{"formula": "Al0.867B0.133N", "sg": "P63mc", "case": "random alloy", "xc": "HSE06", "computed band gap with spin-orbit coupling [eV]": 5.76, "computed gap bowing [eV]": 3.80}
{"formula": "aluminum orthovanadate", "sg": "C2/m, no. 12", "case": "nitrogen at the oxygen position, 4i, frac. coords. 0.14 0 0.01, growth conditions minimizing the defect's E_form", "xc": "r2SCAN with HSE06 band edges", "remark": "further charges may be stable", "formation energy with Fermi level in mid gap [eV]": 4.00}
{"formula": "Sc3As2Te", "sg": "P63/mmc", "case": "(0001) surface, ending in half a plane of Te over Sc", "xc": "r2SCAN", "outer atoms move out from slab middle (Te) [Å]": -0.02}
{"formula": "Zr3RuO(010)", "sg": "Cmcm, no. 63", "case": "half a plane of O termination above Zr", "xc": "r2SCAN", "tensile surface stress averaged over directions [N/m]": -1.0}
{"formula": "ZnSe", "case": "K migration by the interstitial mechanism, zinc-blende, charge +1", "xc": "RPA+ on HSE06's orbitals", "remark": "this method missed its lab check", "migration barrier (in all three dimensions) [eV]": 0.71}
{"formula": "Hf3Si(101)", "sg": "I4/mmm, no. 139", "case": "Si termination above Hf", "xc": "r2SCAN", "work function [eV]": 4.14}
{"formula": "SrCaCrF7(100)", "sg": "Pnma, no. 62", "case": "F termination above CaF4", "xc": "r2SCAN+U", "filled surface states above valence top [eV]": 0.25, "empty surface states below conduction bottom [eV]": 1.65, "tensile surface stress averaged over directions [N/m]": 0.1}
{"formula": "AgCdInSe3", "sg": "Cm", "case": "Co on In's site", "xc": "DD-RSH-CAM", "transition level above valence band (0/-1) [eV]": 0.05, "transition level below conduction band (0/-1) [eV]": 1.05}
{"formula": "Ba3Ta2O8(0001)", "sg": "R-3m, no. 166", "case": "Ba termination above 3 O, from the bulk band edges", "xc": "HSE06", "ionization potential [eV]": 5.45}
{"formula": "barium digermanate", "sg": "Cmce, no. 64", "case": "nitrogen at the oxygen position, 8f lattice site located at 0, 0.17, 0.4", "xc": "r2SCAN with HSE06 band edges", "unpaired electrons (charge +3)": 0.00, "unpaired electrons (charge +2)": 1, "unpaired electrons (charge +1)": 0.00, "unpaired electrons (charge 0)": 1, "unpaired electrons (charge -1)": 0.00}
{"formula": "AgBiF4", "sg": "I41/amd", "case": "(110) surface, ending in 2 F over AgBi, from the bulk band edges", "xc": "r2SCAN", "electron affinity [eV]": 2.46}
{"formula": "magnesium tellurite molybdate", "sg": "P21212, no. 18", "case": "hydrogen interstitial, growth conditions giving the lowest defect formation energy", "xc": "r2SCAN+rVV10 with HSE06 band edges", "formation energy with Fermi level in mid gap [eV]": 0.34}